- adsorbed Cu cluster of size n = 3 on Cu(111), unreacted with the surface: RPBE (remark: the same calculation in r2SCAN+rVV10 missed its lab check) energy of the heaped or upright form less the flat-lying form 0.71 eV
- reaction Ti(N(CH3)2)2* + H* → Ti(N(CH3)2)* + HN(CH3)2* on Si/Ti-terminated C54-TiSi2(131) (axes a < b < c): rev-vdW-DF2 (remark: this method puts whole depositions too far uphill) ΔE of reaction with adsorbates at infinite separation 0.86 eV
- ordered Hf₀.₅Zr₀.₅O₂ (space group Pc), Zn diffusing interstitially, an ordered alloy, path: the lowest for long-range travel along one line, charge +2: r²SCAN (remark: not checked against measurements) migration barrier Em 1.65 eV
- AlPt (space group P2₁3), free-standing (100) nanofilm (thickness 1.46 nm), 12 atomic layers, both faces Al/Pt-terminated and cut 0.92 Å above the next Al/Pt layer, 300 K, current along the more conductive in-plane <100> axis, by projection on atomic spheres: r²SCAN proportion of the total ballistic conductance G_bal on the Al and Pt atoms of plane 1 from the top 11.0 %, proportion of the total ballistic conductance G_bal on the Al and Pt atoms of plane 2 from the top 10.6 %, proportion of the total ballistic conductance G_bal on the Al and Pt atoms of plane 3 from the top 5.8 %, proportion of the total ballistic conductance G_bal on the Al and Pt atoms of plane 4 from the top 7.2 %, proportion of the total ballistic conductance G_bal on the Al and Pt atoms of plane 5 from the top 5.5 %, proportion of the total ballistic conductance G_bal on the Al and Pt atoms of plane 6 from the top 6.3 %
- Al₃Ni₅ (space group Cmmm), Ni self-interstitial, with the a axis shorter than b: r²SCAN (remark: this method missed its lab check on diffusion in compounds) defect formation energy plus migration barrier along the c axis, stoichiometric crystal at 300 °C 4.26 eV
- bulk InAs (F-43m) in which 3.12% of the indium sites are occupied by zinc (impurity density 5.6×10²⁰ cm⁻³), periodic array of neutral dopants, at the undoped r2SCAN+rVV10 lattice, no spin-orbit coupling: r²SCAN (remark: not checked against measurements) E_VBM − EF 0.178 eV, conduction band minimum relative to the Fermi level 0.317 eV
- pristine α-Al₂O₃(0001), surface Al atom (bonded to 3 O, and to Cl of the adsorbate; 0.5 Å above the adsorbate-free surface's top heavy atom) beside the adsorbed product of the step SiMe3Cl → SiMe3* + Cl*, coverage 0.73 per nm²: r2SCAN+rVV10 (remark: the product may have lower forms) Al-O bond length (min) 1.75 angstrom, longest Al–O bond length 1.77 angstrom, distance from surface Al to the bonded Cl atom of the adsorbate 2.15 angstrom
- perovskite-structured SrTiO₃ with 1 vacancy on the Ti sublattice and 2 on the O sublattice per 4 f.u., lowest arrangement found, stress-free, space group P1: GGA-PBEsol (remark: not checked against measurements) lowest zone-center optical phonon frequency of the 17-atom cell without LO-TO splitting 64 cm-1, highest long-wavelength optical phonon frequency (17-atom cell, no longitudinal-transverse splitting) 833 cm-1
- gas-phase reaction H2O + cyclo[OSiH2OSiH2OSiH2] → HOSiH2OSiH2OSiH2OH, second reactant: a molecular model of a siloxane ring of three Si; surface modeled: silica: ωB97M-V//ωB97X-D3(BJ) Eckart tunneling coefficient of the highest-lying transition state at 100 °C 1.3, Eckart tunneling coefficient of the highest-lying transition state at 200 °C 1.2, Eckart tunneling coefficient of the highest-lying transition state at 300 °C 1.1, Eckart tunneling coefficient of the highest-lying transition state at 400 °C 1.1
- gaseous CdMe2, name: dimethylcadmium: ωB97M-V without VV10//ωB97X-D3(BJ) (remark: not checked against measurements) static electronic polarizability (αxx + αyy + αzz)/3 9.00 Å3
- H-free amorphous silicon oxycarbide with 9 at.% C (Si₄₂C₁₀O₆₄ model), one CO2 molecule, at one cell's lowest site, centred 2.86 Å from the nearest atom of the undisturbed glass, closest contact C to O 2.86 Å, at rest: r2SCAN+rVV10 (remark: the glass is a bond-switching model; for the intact gas, which may also react with the glass) highest harmonic eigenfrequency of the guest with the glass immobilised 2410 cm-1, 2nd highest harmonic vibrational wavenumber of the guest in the rigid glass 1350 cm-1, 3rd highest harmonic vibrational wavenumber of the guest in the rigid glass 640 cm-1, 4th highest harmonic vibrational wavenumber of the guest in the rigid glass 630 cm-1, 5th highest harmonic vibrational wavenumber of the guest in the rigid glass 130 cm-1, 6th highest harmonic vibrational wavenumber of the guest in the rigid glass 110 cm-1
- clean ruthenium (0001) surface, reaction [C4H9S]* + Ru(cymene)(chd) → [C4H9S]Ru(cymene)* + chd (Ru(cymene)(chd) = (1,3-cyclohexadiene)(p-cymene)ruthenium) at a full inhibitor layer of butanethiol (bound by BuSH → C4H9S* + ½ H2; 5.7 per nm²), less one molecule per cell,, 1.57 nm² cell, gas at 10 Pa: transition-state theory on optB88-vdW//r2SCAN+rVV10 (remark: not checked against measurements; from a constrained structure, not a true saddle; its electronic state is in doubt; the final products' energy is unknown; with estimated vibrations) log10 of the site-normalized net reaction rate in s⁻¹ at 150 °C, with competing channels neglected -47.6, log10 of the site-normalized net reaction rate in s⁻¹ at 250 °C, with competing channels neglected -39.1, log10 of the site-normalized net reaction rate in s⁻¹ at 350 °C, with competing channels neglected -33.2